Q: What does r²SCAN give for polar orthorhombic (Pca21) HfO2 with Si on 6.25% of the cation sites and Ti on 6.25% of the cation sites (stress-free, one quasi-random Hf28Si2Ti2O64 cell, single domain, axis 1 the long one and 3 along the polarization as counted from fluorite) (remark: not checked against measurements; the polar phase is strongly distorted)?
A: The d33,f of a substrate-clamped film along the c axis is -8.75 pm/V.

Task: estimate the r²SCAN on HSE06 geometries result for C on Si's site next to Hf on Si's site in beta-Si3N4 (P63/m) (charge -1, spin 1/2, about Cs symmetry, nucleus: N with 1 C at 1.46 Å and 2 Si at 1.74 to 1.78 Å, 1.46 Å from the atom with the most spin, mean of 2 alike) (remark: in a test radical the isotropic part was over 25% off the all-electron value).
Answer: ¹⁴N isotropic hyperfine coupling constant 4.07 MHz and nitrogen-14 anisotropic hyperfine parameter (A∥ − a)/2 2.86 MHz

Q: What does r²SCAN+rVV10 give for Ca,O-codoped wurtzite Al0.75Sc0.25N with 4.17% of the cation sites occupied by Ca and 4.17% of the anion sites by O (zero external stress, single Al34Sc12Ca2N46O2 SQS cell, concerted ferroelectric switching via layered hexagonal geometry)?
A: The mean anion displacement relative to the cations is 1.072 angstrom and the effective charge of an anion over its travel is -2.96 e.

Task: estimate the r²SCAN result for oxygen vacancy near the GeO2/Ge(001) interface (1.9 Å into the amorphous GeO2 from interface 1, total charge 0, reaction: Ge-Ge + H2O → Ge-OH + H-Ge) (remark: one path at one site in one model; may include a change elsewhere in the stack; not checked against measurements).
Answer: E_IS − E(site⁰) − E(H2O, gas) -0.36 eV and E_TS relative to neutral site + H2O(g) 1.30 eV